{"formula": "orthorhombic Hf0.5Zr0.5O2 slab between the (111) surfaces of two TiN electrodes", "case": "Zr atom (bonded to 5 O at 2.03 to 2.39 Å and 1 Ti at 3.63 Å; 2.7 Å into the orthorhombic Hf0.5Zr0.5O2 from the electrode's outer plane that the polarization points towards) in a stack", "xc": "PBEsol ΔSCF on r2SCAN geometries", "remark": "atoms' shifts narrowly missed their lab check; one small model of the interface; the stack's own moments are left out; a final state screened by an electron from the metal, up to 1 eV under the poorly screened one; the oxide's binding energies are probably too high", "Zr 3d BE shift vs. ZrF4(g) (solid from E_F, gas from E_vac) [eV]": -10.22}
{"formula": "a-ZrO2/a-SiO2 stack", "case": "mean line of the regular Zr atoms inside the amorphous ZrO2 in a stack", "xc": "r2SCAN ΔSCF on HSE06 geometries", "remark": "one small model of the interface", "Zr 3d binding energy relative to gas-phase ZrF4 (solid referenced to the valence band maximum of amorphous ZrO2, gas to the vacuum level) [eV]": -11.14}